TM predicts that Ti4SnC2Se (P-6m2, No. 187) (at 5 GPa) has a density of states N(E) averaged over approximately EF ± 0.2 eV of 0.413 states/eV per atom.
GGA-PBEsol gives Ba3Ge2Si2 (Immm) (+2.25% biaxial strain in the (001) plane) a density of states N(E) averaged over approximately EF ± 0.2 eV of 0.606 states/eV per atom, an energy relative to the unstrained structure of 7.088 meV per atom and an average in-plane stress (tensile positive) of 1.801 GPa.
GGA-PBEsol gives the zinc iridium germanide ZnIr2Ge (Fm-3m, No. 225) a density of states N(E) averaged over approximately EF ± 0.2 eV of 0.415 states/eV per atom and a ⟨vF⟩ of 3.536 10⁵ m/s.
optB86b-vdW gives the zirconium chromium antimonide Zr6CrSb2 (P-62m, No. 189) (-1.5% uniaxial strain along [1-100]) a density of states N(E) averaged over approximately EF ± 0.2 eV of 0.912 states/eV per atom.
GGA-PBEsol predicts that ordered GaSe0.25S0.75 (Cmmm, No. 65) has a density of states N(E) averaged over approximately EF ± 0.2 eV of 0.403 states/eV per atom.
SCAN gives Cr2Hf2C3 (R3m) (remark: doubtful: the average over energy may be far from the value at the Fermi level itself, and can even change the other way) a density of states N(E) averaged over approximately EF ± 0.2 eV of 0.245 states/eV per atom.
OFR2 predicts that the Pt-Al compound Pt2Al (I4/mmm, No. 139) has a density of states N(E) averaged over approximately EF ± 0.2 eV of 0.347 states/eV per atom and a ⟨vF⟩ of 8.909 10⁵ m/s.
EV93 predicts that the yttrium rhodium phosphide YRh2P2 (P4/nmm, No. 129) (+1% uniaxial strain along [001]) has a density of states N(E) averaged over approximately EF ± 0.2 eV of 0.491 states/eV per atom.